Simulation summary

Q: What does ωB97X-D3(BJ) give for the post-reactive complex for In(CH3)3 + BCl3 → In(CH3)2Cl + BCl2CH3 (ligand exchange, gas phase) (singlet)?
A: The relative entropy at 298 K and 1 bar (vs. separated reactants) is -180.8 J/(mol K), the length of the additional In-Cl bond between the two reactants is 2.58 Å, the Mayer bond order of the extra indium–chlorine bond connecting the two reactant fragments is 0.43 and the total Hirshfeld charge of the reactant 1 fragment is 0.22 e.

Q: What does ωB97X-D3(BJ) give for the reactant complex of the gas-phase reaction HfCp2Cl2 + B(OH)(OSiH3)2 → Hf(OB(OSiH3)2)CpCl2 + CpH (singlet; second reactant: a molecular model of boron's hydroxyl; surface modeled: silica)?
A: The relative entropy at 298 K and 1 bar (vs. separated reactants) is -180.6 J/(mol K) and the total Hirshfeld charge of the reactant 1 fragment is 0.07 e.

Q: What does ωB97X-D3(BJ) give for the gas-phase complex formed between MoCl5 and (CH3)3CNH2 before protolysis releases HCl and leaves Mo((CH3)3CNH)Cl4 (doublet)?
A: The relative entropy at 298 K and 1 bar (vs. separated reactants) is -193.4 J/(mol K), the total Hirshfeld charge of the reactant 1 fragment is -0.20 e and the spin density summed over the first reactant's atoms is 0.99.

Q: What does ωB97X-D3(BJ) give for an intermediate of the gas-phase reaction Hf(CH3O)3Cp + HOSiH2OSiH2OH → Hf(OSiH2OSiH2OH)(CH3O)2Cp + CH3OH (singlet, whose only reacting bonds are the old Hf-O and the old H-O and the new Hf-O and the new H-O, off the path; path: direct proton transfer from the second OH; second reactant: a molecular model of a pair of neighbouring silanols; surface modeled: silica)?
A: The relative entropy at 298 K and 1 bar (vs. separated reactants) is -252.0 J/(mol K), the length of the additional Hf-O bond between the two reactants is 2.06 Å, the Mayer bond order of the extra hafnium–oxygen bond connecting the two reactant fragments is 0.72 and the total Hirshfeld charge of the reactant 1 fragment is 0.12 e.

Q: What does ωB97X-D3(BJ) give for the reactant complex of the gas-phase protolysis MoH2Cp2 + HCl → MoHCp2Cl + H2 (singlet)?
A: The relative entropy at 298 K and 1 bar (vs. separated reactants) is -126.9 J/(mol K) and the total Hirshfeld charge of the reactant 1 fragment is 0.10 e.

Task: estimate the ωB97X-D3(BJ) result for the pre-reaction complex of the gas-phase oxidative addition IrCl(CO)2 + SiH2Cl2 → IrH(SiHCl2)Cl(CO)2 (singlet).
Answer: relative entropy at 298 K and 1 bar (vs. separated reactants) -174.9 J/(mol K), length of the additional Ir-Cl bond between the two reactants 2.43 Å, Mayer bond order of the extra iridium–chlorine bond connecting the two reactant fragments 0.39, length of the additional Cl-Si bond between the two reactants 2.86 Å, Mayer bond order of the extra chlorine–silicon bond connecting the two reactant fragments 0.23 and total Hirshfeld charge of the reactant 1 fragment -0.13 e

Q: What does ωB97X-D3(BJ) give for the product complex of the gas-phase protolysis Ru(EtCp)(dmpd) + HI → Ru(EtCp)I + Hdmpd (singlet; Hdmpd: 2,4-dimethyl-1,3-pentadiene, dmpd: 2,4-dimethylpentadienyl)?
A: The relative entropy at 298 K and 1 bar (vs. separated reactants) is -154.2 J/(mol K) and the total Hirshfeld charge of the reactant 1 fragment is 0.23 e.

Q: What does ωB97X-D3(BJ) give for a gas-phase ligand-exchange intermediate (reactants CuI + Al(CH3)3, products Cu(CH3) + Al(CH3)2I) (singlet, with both the old and the new bonds)?
A: The relative entropy at 298 K and 1 bar (vs. separated reactants) is -153.6 J/(mol K), the length of the additional Cu-Al bond between the two reactants is 2.37 Å, the Mayer bond order of the extra copper–aluminum bond connecting the two reactant fragments is 0.29 and the total Hirshfeld charge of the reactant 1 fragment is 0.16 e.